PBEsol run on ordered HgS0.2Se0.8 (I-4m2) finished: enthalpy of formation = -0.19 eV/atom
PBEsol run on ordered Ba0.5Sr0.5ZrO3 (Pmm2) finished: crystallographic density Dx = 5.789 g/cm^3, ⟨dNN⟩ = 2.216 Å, a-axis lattice constant = 4.160 Å, cell parameter along the b axis = 8.315 Å, c lattice constant = 4.174 Å, average nearest-neighbor distance at the 4-coordinate Sr site = 2.740 Å
LDA run on Co2PtNi (Pmmm) (remark: doubtful: it includes the strain energy of another functional's geometry) finished: enthalpy of formation = 0.03 eV/atom
PBEsol run on ordered MoS0.5Se1.5, nanosheet finished: theoretical band gap = 1.58 eV
SevenNet-0 (machine-learned potential) run on Pb4C3Ge (Cm) finished: B0 = 42 GPa
rVV10 run on H4FePtO4 (P2/m), with the lattice vectors of H4FeNiO4 (remark: doubtful) finished: D(E) averaged from about 0.2 eV below to about 0.2 eV above EF = 0.350 states/eV per atom
PBEsol run on ordered In0.4Ga0.6N (C2) finished: hole conductivity effective mass (directional harmonic mean) = 0.201 m_e
PBEsol run on PtCoNi6 (R-3m) finished: D(E) averaged from about 0.2 eV below to about 0.2 eV above EF = 1.576 states/eV per atom, spin polarisation near the Fermi level = -63.78 %, highest spin magnetic moment among all atomic sites = 1.906 μ_B
PBE run on NbMnP (Pnma), -3% [010] uniaxial strain finished: net spin moment = 0.38 μB per atom
PET-MAD-S 1.6 (machine-learned potential) run on AlCu (P21/m), -2% biaxial strain in the (010) plane finished: total energy per atom referenced to zero strain = 5.722 meV/atom, mean in-plane stress (negative in compression) = -3.457 GPa
PBE run on Sr2RuZrO6 (P4/mmm), at 8 GPa finished: D(E) averaged from about 0.2 eV below to about 0.2 eV above EF = 0.285 states/eV per atom, spin polarisation near the Fermi level = -26.18 %, highest spin magnetic moment among all atomic sites = 1.327 μ_B
PBEsol run on ZrSnO4 (Cmmm) finished: lowest q = 0 optical phonon frequency ν_opt (minus sign if imaginary) = 118.3 cm⁻¹, mean high-frequency relative permittivity = 4.724
r²SCAN run on ordered Ga0.5Al0.5N (P3m1) finished: theoretical Eg (direct) = 3.381 eV
PBE+D3(BJ) run on trigonal elemental selenium, (0001) biaxial strain, ε = +2% finished: a-axis lattice constant = 4.142 Å, c lattice constant = 5.081 Å, crystallographic density Dx = 5.211 g/cm^3, ⟨dNN⟩ = 2.434 Å, shortest center-to-vertex distance in the Se coordination polyhedron = 2.434 Å, largest Se–ligand distance in the first coordination shell = 2.434 Å; vs experimental value: unstrained Se (A8, P3121): a = 4.35, c = 4.96 Å; unstrained Se (grey, P3121): density = 4810 kg/m³
MACE-MPA-0 (machine-learned potential) run on Tl2Ag2SnS4 (Ibam) finished: B0 = 27 GPa
rigid-ion Morse (force field) run on ordered TiGe0.5Si0.5O4 (C2/m) (remark: without LO-TO splitting) finished: ω_max(Γ) = 942 cm⁻¹
PBEsol run on Sc3YIn2Ga3N9 (P31m) finished: a-axis lattice constant = 5.505 Å, c lattice constant = 7.708 Å, crystallographic density Dx = 6.474 g/cm^3, ⟨dNN⟩ = 2.177 Å
PBE+D3(BJ) run on TaWS4 (Cm), +3.6% uniaxial strain along [100] finished: largest W–ligand distance in the first coordination shell = 2.430 Å, average transverse strain = -0.217 %
PBE run on GeSiC2 (P3m1) finished: theoretical Eg (direct) = 3.063 eV
PBEsol run on Ti3CoSi8 (Pm-3m) finished: Voigt-Reuss-Hill Poisson ratio ν_VRH = 0.371, longitudinal sound velocity vl (polycrystalline) = 6.348 km s⁻¹, polycrystalline shear wave velocity = 2.878 km s⁻¹, Debye temperature ΘD from the average sound velocity = 382.6 K
MACE-MPA-0 (machine-learned potential) run on LuFe2O4 (C2/m), (001) biaxial strain, ε = -2% finished: total energy per atom referenced to zero strain = -0.096 meV/atom, mean in-plane stress (negative in compression) = -4.067 GPa
LAK run on MgTaInC (P-6m2) (remark: doubtful: it includes the strain energy of another functional's geometry) finished: enthalpy of formation = -0.13 eV/atom
PBE run on CuO (copper monoxide), nanosheet finished: D(E) averaged from about 0.2 eV below to about 0.2 eV above EF = 0.580 states/eV per atom
PBE run on AgCuS (copper silver sulfide) (P4/nmm), at 12 GPa (remark: doubtful) finished: D(E) averaged from about 0.2 eV below to about 0.2 eV above EF = 0.066 states/eV per atom
rev-vdW-DF2 run on InBNAs (P3m1), with the lattice vectors of InBNP finished: ⟨dNN⟩ = 2.095 Å, average nearest-neighbor distance at the 3-coordinate As site = 2.025 Å
r²SCAN run on LaCoO2Te (Pmm2) finished: theoretical band gap = 0.00 eV
PBEsol run on TiCl2 (Fm-3m) finished: theoretical band gap = 0.82 eV
PBEsol run on Pb2ZrTiO6 (R3m) finished: a-axis lattice constant = 5.707 Å, c lattice constant = 14.17 Å, crystallographic density Dx = 8.097 g/cm^3, ⟨dNN⟩ = 2.057 Å
r²SCAN run on SrHfC3N6 (R3) finished: theoretical Eg (direct) = 4.118 eV
rev-vdW-DF2 run on Sn4PtTe10 (P-3m1), at 4 GPa finished: D(E) averaged from about 0.4 eV below to about 0.4 eV above EF = 0.513 states/eV per atom
LDA run on Sn4S5Se3 (Cm), Cm order with 50% unlike pairs finished: total energy minus that of the Cm configuration in which 33% of pairs are unlike = -4.351 meV/atom
HSE06@PBE run on ordered Cd0.5Hg0.5BrI (P-4m2), (001) biaxial strain, ε = +1.5% finished: theoretical band gap = 2.11 eV